## oxidative addition reaction RuCl4 + H2O → RuH(OH)Cl4 in the gas phase
r²SCAN-D4//ωB97X-D3(BJ) results
remark: the same calculation in ωB97M-V missed its lab check on activation energies; the saddle lies below the product; a ground state's spin is unsure; spin-contaminated
activation enthalpy ΔH‡ at 298 K for the triplet pathway from isolated reactants: 170.5 kJ/mol

## MgCl2(10-14), reaction Mg* + PF3(g) → Mg(PF3)* at a top Mg atom (originally bonded to 5 Cl), 1.56 nm² cell
RPBE//r²SCAN+rVV10 results
remark: not checked against measurements
energy of reaction for ligand uptake: 0.08 eV

## Al-As bond breaking by OH⁻(aq) in AlAs modeled as an Al(OH)2(H2O)-AsH2 cluster, 3 additional explicit water molecules, 1 M etchant, hydrolysis
PBE0-D3(BJ)/SMD//B3LYP-D4 results
remark: this method missed its lab check; the change with temperature is unreliable; the metal has fewer neighbors than in many solids, so may react far more easily than its film; the metal may hold too few waters; ωB97M-V's barriers on metals are below measured ones
log₁₀(k_TST/s⁻¹) per bond (80 °C, [etchant] = 1 M): 9.2

## 4H-SiC(000-1), with one H on each top C atom, after adsorbing 2.0 H per nm², 0.98 nm² cell
HSE06//r²SCAN+rVV10 results
remark: a rebuilt layer, which a real surface needn't reach; on the hexagonally stacked one of this polytype's two terraces; r2SCAN+rVV10 missed its lab check on level shifts
ΔE_vac vs. the unmodified surface (referenced to the potential deep in the slab): 0.23 eV

## Pt atom adsorbed on the surface of a freestanding 1T-SnSe2 monolayer
rev-vdW-DF2 results
remark: the adatom has sunk in, nearly as a split interstitial; not checked against measurements
binding energy of the free neutral atom to the sheet (positive if bound): 5.51 eV

## CHCO adsorbed on RuAl(110) exposing both Al and Ru atoms
optB88-vdW//rev-vdW-DF2 results
remark: the same calculation in rev-vdW-DF2 missed its lab check
E_f [CH4(g)/H2O(g)/H2(g) reference]: 2.35 eV

## monolayer SnGeSe2 in the SnS structure, Ge and Se on top, Sn and Se at the bottom, structural relaxation initialized in a polar state
r²SCAN+rVV10 results
remark: not checked against measurements
metal-ion effective charge averaged over its polar off-centering: 4.7 e

## a-InZnO (In:Zn = 1:1), O atom (bonded to 2 In and 2 Zn; 3.97 Å from the defect) at interstitial H (charge -1; as a hydroxyl; nearest metals In at 2.6 Å, Zn at 2.6 Å, In at 2.6 Å, In at 2.9 Å and Zn at 2.9 Å)
HSE06 on r²SCAN geometries results
remark: such values missed their lab check; a learned potential made the glass; metals trap two of the electrons, and in HSE06 such forms are almost never as stable as charge +1; includes a lasting rearrangement of the glass
¹⁷O quadrupolar coupling constant C_Q: 2.37 MHz

## additional Br atom in a-Ta36Si14N50, in one cell, at the most stable site, with nearby atoms Ta 2.60, Ta 2.65, Ta 2.75, N 2.82, Ta 2.91, N 2.92, N 2.93, N 2.99 Å away, without zero-point energy
RPBE on rescaled r²SCAN geometries results
remark: not checked against measurements; a most stable site has a host atom moved to another place, and a lower one may have been missed; a learned potential made the glass
dissolution energy per atom from gaseous Br2 at the most stable site: -0.23 eV

## Ti(NMe2)4 adsorbed on Si(111), with one Cl on each top Si atom, intact molecule, surface coverage 0.87 nm^-2
r²SCAN+rVV10 results
remark: the gap nearly closes, so it's sensitive to the cell and method
E_def,surf: 0.00 eV
adsorbate contribution to the deformation energy: 0.03 eV
E_int between the deformed adsorbate and surface: -0.57 eV
Ec^nl contribution to E_ads: -0.44 eV

## bare β-Si3N4(0001), C atom (bonded to 3 C) of intact adsorbed Ru(EtCp)2, coverage 0.67 per nm²
r²SCAN ΔSCF on r²SCAN+rVV10 geometries results
remark: its lab check passed, but had no case like this; the surface is metastable, as it has a lower form; partly dissociated, with a bond stretched by over 18%; less sure, as electrons probably drifted into a level that the hole pulls down
C 1s BE (vs. E_vac of the adsorbate-free surface, one-point calibration to experiment): 290.15 eV

## GaN (P63mc) with Sc on 2.78% of the Ga sites (1.2×10²¹ cm⁻³), periodic array of neutral dopants, at the undoped r2SCAN lattice, no spin-orbit coupling
TASK on r²SCAN geometries results
remark: the same calculation in HSE06 missed its lab check
calculated doping-induced change in the separation of the host-like conduction and valence band edges: 0.115 eV

## wurtzite AlN with 16.7% Mg and 16.7% Ti on the cation sublattice, (0001) layer, +1% biaxial strain, one quasi-random Al32Mg8Ti8N48 structure, lowest polarization-inversion path found with no constraint on the path, 48 formula units
r²SCAN+rVV10 results
VTS per cation: 22.43 Å^3
c/a ratio at the transition state: 1.555
calculated band gap (at the transition state): 1.9 eV

## zinc oxide (ZnO), Na(Zn)-N(O) pair, charge state +2, total spin 1, approximate point group C1
PBEsol on HSE06 geometries results
total net spin on nitrogen atoms: 1.06 electrons
total net spin on sodium atoms: 0.01 electrons
total net spin on oxygen atoms: 0.75 electrons
total net spin on zinc atoms: 0.18 electrons

## β-PbF2(111), top Pb atom (originally bonded to 7 F) carrying 2 py (py = pyridine), 1.35 nm² cell
r²SCAN+rVV10 results
remark: a state may be metastable; crowded by its periodic images
Bader charge of the Pb atom: 1.57 e
summed ligand Bader charge: 0.09 e
outward displacement of the Pb atom: 0.06 angstrom
smallest bond length linking the lead atom to the surface: 2.50 angstrom
CN of Pb to the surface (remaining bonds, excluding ligands): 4

## P_Zr in a-Ru50Zr50, averaged over sites
PBEsol on r²SCAN geometries results
remark: not checked against measurements; a learned potential made the glass; only 1 site gave a value; sites were chosen for an easy hop of the host's atom
energy barrier for hopping into an adjacent Zr vacancy: 0.13 eV

## initially bare tetragonal SrTiO3(001), TiO2-ended, after replacing 5.0 O per nm² by 2 F each, removal of one surface atom as SrF2(g), 1.21 nm² cell
RPBE//r²SCAN+rVV10 results
remark: not checked against measurements; a rebuilt layer, which a real surface needn't reach; an upper bound; the slab may be too thin
E_removal (easiest site found, any ligands from the surface): 3.97 eV

## a-HfO2 functionalized with OH at 6.7 groups/nm², C atom (in CH3Cl2Si; bonded to 3 H and Si) of reacted SiMeCl3 (split into CH3Cl2Si (on O) and Cl (on Hf)), surface coverage 0.84 nm⁻²
r²SCAN ΔSCF on r²SCAN+rVV10 geometries results
remark: its lab check passed, but had no case like this; one small patch, and a learned potential made the glass; other products may be lower
C 1s BE (vs. E_vac of the adsorbate-free surface, one-point calibration to experiment): 289.02 eV

## hexagonal La2O3 [P-3m1, no. 164], point defect C(O), total magnetic moment 2 μB for q = +2 and 1 μB for q = +1
HSE06 results
remark: one charge is never the lowest (negative U); such energies were too low in their lab check
vertical photoluminescence energy for electron capture at charge +2: 1.20 eV
vertical photoionisation energy for electron release from charge state +1: 3.27 eV

## Ti impurity at the Σ9 (114)[1-10] symmetric tilt grain boundary in body-centered cubic W, solute coverage of one atom per 0.85 nm²
RPBE results
remark: only its sign in r2SCAN was checked against measurements
free-surface minus interface segregation energy per solute atom (Rice-Wang, negative = embrittling), with the most stable site on either fracture surface: -0.09 eV

## zinc-blende Si0.5Ge0.5, v(Si)-B(Si) pair, ordered alloy, total magnetic moment 1 μB for q = 0 and 2 μB for q = -1
DD-r²SCAN results
remark: the spin is unsure
mass-weighted structural difference ΔQ = (Σ mi ΔR_i²)^½ between charge states 0 and -1: 2.73 amu^½ Å
largest single-atom relaxation between charge states 0 and -1: 0.15 angstrom

## Si-O bond breaking by OH⁻(aq) in SiO2 modeled as a Si(OH)3-OSi(OH)2F cluster, 3 extra explicit H2O, [etchant] = 1 M, associative pathway
ωB97M-V/SMD//B3LYP-D4 results
remark: this method missed its lab check
ΔG‡ component at 25 °C from the electronic energy in vacuum: 60.3 kJ/mol
solvation contribution to the Gibbs free energy of activation (implicit solvent, 25 °C): 0.7 kJ/mol
contribution of the zero-point energy change to the free energy of activation at 25 °C: -3.9 kJ/mol
thermal enthalpy part of the Gibbs energy barrier at 25 °C: -8.4 kJ/mol
-TΔS term in the Gibbs free energy barrier at 25 °C: 19.5 kJ/mol

## Y,P-codoped polar orthorhombic HfO2 (Pca2₁) with 3.12% Y and 3.12% P on the cation sites, unstressed, one Hf30YPO64 special quasi-random structure, single-domain, long axis labelled 1, positive 3 along the polarization relative to the fluorite parent phase
LDA results
remark: not checked against measurements
stiffness coefficient C44: 89 GPa
stiffness coefficient C55: 89 GPa
stiffness coefficient C66: 127 GPa

## GaN/Si3N4 heterostructure formed on the polar surfaces of GaN, Si atom (bonded to 4 N at 1.68 to 1.96 Å; 2.4 Å from the defect's centre; 4.9 Å into the amorphous Si3N4 from the interface at the Ga face (0001) of GaN) at an N vacancy (charge +3; 3.7 Å into the amorphous Si3N4 from the interface at the Ga face (0001) of GaN) in a stack
r²SCAN ΔSCF on HSE06 geometries results
remark: atoms' shifts narrowly missed their lab check; one small model of the interface; includes a wider rearrangement of the stack; a bond of the stack has broken; a lower structure may be missing; the frozen core made Si's shifts 12% too large in test molecules
Si 2p core-level shift with respect to the mean binding energy in the interior of a-Si3N4 without the defect: 1.08 eV

## hafnon (HfSiO4), B(Si)-Al(Si) pair, charge -1, spin 1/2, about Cs symmetry, nucleus: Hf with 8 O at 2.07 to 2.31 Å, 2.31 Å from the atom with the most spin
HSE06 results
remark: the isotropic part lacks core polarization
isotropic hyperfine coupling constant of ¹⁷⁷Hf: -11.3 MHz
¹⁷⁷Hf anisotropic hyperfine parameter b (A∥ = a + 2b): -0.65 MHz

## adsorbate-free Co(0001), C atom (bonded to 2 H, N and C) of intact adsorbed BuNH2, surface coverage 1.19 nm⁻²
r²SCAN ΔSCF on r²SCAN+rVV10 geometries results
remark: not checked against measurements; the hole is probably overscreened in this small cell
core-level C 1s binding-energy shift (relative to C bonded to 2 H, N and C in gaseous BuNH2, after adding the adsorbate-free surface's work function): -0.33 eV
final-state (screening) part of the C 1s shift (relative to C bonded to 2 H, N and C in gaseous BuNH2, after adding the adsorbate-free surface's work function): -2.14 eV

## low-cristobalite SiO2(101) (single-silanol coverage: 4.9 nm⁻²), band of the O-H stretch of hydrogen-bonded OH bonded to Si (one mode per cell) at the reacting site before the step O-MoCl4* + N2H4 → O-MoCl3(NHNH2)* + HCl (earlier: MoCl5 binds at O-H and loses Cl as HCl), cell area 1.6 nm²
PBEsol results
remark: such values missed their lab check in r2SCAN+rVV10
ω_harm: 3428 cm^-1

## P at the coincidence interface of W(001) with TiN(001), one solute atom per 0.80 nm², matched at 8:9 surface cells, rotated by 45°, TiN strained by -0.2% and -0.2%
RPBE results
remark: the same calculation in r2SCAN missed its lab check; an idealized interface, with no sites tried inside the TiN
ΔW_sep per solute atom (Rice-Wang), solute on the W fracture surface, negative for embrittlement: -1.63 eV

## non-crystalline In–Ga–Zn oxide with [In]:[Ga]:[Zn] = 2:3:1, O atom (bonded to 3 Ga; 3.55 Å from the defect) at an O vacancy holding one H (charge -1; as H on metal; the missing O was bonded to 1 In, 1 Ga and 1 Zn; nearest metals In at 1.8 Å, Zn at 2.1 Å, Ga at 2.3 Å, In at 3.2 Å and In at 3.3 Å)
LAK on r²SCAN geometries results
remark: such values missed their lab check; a learned potential made the glass; it may ionize in a larger cell; metals trap two of the electrons, and in HSE06 such forms are almost never as stable as charge +1; includes a lasting rearrangement of the glass
¹⁷O quadrupolar coupling constant C_Q: 5.43 MHz

## substitutional Ga on the As site near the interface of HfO2 on GaAs(110), at 7.3 Å into GaAs off interface 1, the GaAs (110) upper face bordering HfO2, with bonds to 4 Ga
r2SCAN results
remark: one site in one model; the same calculation in HSE06 missed its lab check
U_eff = E(q+1) + E(q−1) − 2E(q) at q = +1: 0.53 eV
U_eff = E(q+1) + E(q−1) − 2E(q) at q = 0: 0.30 eV
U_eff = E(q+1) + E(q−1) − 2E(q) at q = -1: 0.30 eV

## clean bixbyite Y2O3(111), ligand transfer O* + CF4 → O-CF3* + F*, which hands F to a top Y atom (originally bonded to 5 O), 1.94 nm² surface cell
RPBE//r²SCAN+rVV10 results
remark: not checked against measurements
adsorption energy before reaction (negative if bound): 0.18 eV

## aluminum phosphide (AlP) [F-43m, no. 216], Cd substituting for Al at the P core of a 30° Shockley partial, Burgers vector 1/6⟨112⟩, line along ⟨110⟩, glide plane (111), core structure: glide set, with its core atoms paired along the line, one defect per 15.5 Å of line
HSE06 on r²SCAN geometries results
remark: the same calculation in r2SCAN missed its lab check in Si; includes the potential of a charged line, which depends on the cell
defect–dislocation interaction energy, attraction counted as positive, Fermi energy 1.08 eV above the valence band edge: 0.64 eV
defect–dislocation interaction energy, attraction counted as positive, Fermi energy 1.72 eV above the valence band edge: 0.64 eV